Calculated properties

r²SCAN predicts that a germanium dopant on an arsenic site (next to 4 Ga) in trigonal Ga5Al3N6As2 [P3m1] (1-in-6 replacement) (remark: doubtful) has a substitution energy of 0.34 eV.

SevenNet-l3i5 (machine-learned potential) gives Zr substituting for Ta in TaB [Cmcm] (1 in 14) a substitution energy of 0.25 eV.

vdW-DF3-opt2 predicts that a tungsten dopant on a hafnium site in cubic intermetallic HfZrV4 [F-43m] (1-in-4 replacement) has a substitution energy of -0.11 eV.

PET-MAD-S 1.6 (machine-learned potential) predicts that a titanium dopant on a hafnium site in trigonal HfZrCTe [P-3m1] (1-in-8 replacement) has a substitution energy of 0.33 eV.